{"compound": "Si(100)-(2×1) passivated with one Cl per dimer atom (two per dimer)", "system": "etch step (*Si)2(*SiCl)Si• + HBr(g) → (*Si)2(*SiCl)SiBr + H(g) (the dangling bond taking Br from HBr), simulation cell with a 1.18 nm² cross-section parallel to the surface", "method": "transition-state theory on rev-vdW-DF2//r²SCAN+rVV10", "remark": "r2SCAN+rVV10 missed its lab check on barriers; semilocal DFT tends to lower or remove radicals' barriers", "base-10 logarithm of the forward rate per unoccupied site in s⁻¹, from the gas at 1 Torr, 25 °C": -1.2, "base-10 logarithm of the forward rate per unoccupied site in s⁻¹, from the gas at 1 Torr, 250 °C": 1.1, "base-10 logarithm of the forward rate per unoccupied site in s⁻¹, from the gas at 1 Torr, 600 °C": 2.4, "log10 k_ads→TS (s⁻¹) at 25 °C, adsorbed state as reactant": 4.1, "log10 k_ads→TS (s⁻¹) at 250 °C, adsorbed state as reactant": 8.0, "log10 k_ads→TS (s⁻¹) at 600 °C, adsorbed state as reactant": 10.1}
{"compound": "hydroxylated (101) surface of α-cristobalite SiO2, 4.9 OH nm⁻², all single silanols", "system": "reaction O-MoCl4* + N2H4 → O-MoCl3(NHNH2)* + HCl (co-reactant's ligand exchange; following O-H* + MoCl5 → O-MoCl4* + HCl; the grafted Mo is bonded to one O of the surface), cell cross-section 1.63 nm² parallel to the surface", "method": "transition-state theory on HSE06-D3(BJ)//r²SCAN+rVV10 with a ωB97M-V cluster correction", "remark": "r2SCAN+rVV10 missed its lab check on barriers; a lower path may exist", "log10 of the rate in s⁻¹ per unoccupied site for gas-phase reactant at 1 Torr crossing the barrier at 400 °C": 0.5, "log10 k_ads→TS (k in s⁻¹) at 100 °C": -7.4, "log10 k_ads→TS (k in s⁻¹) at 200 °C": -3.2, "log10 k_ads→TS (k in s⁻¹) at 300 °C": -0.5, "log10 k_ads→TS (k in s⁻¹) at 400 °C": 1.4}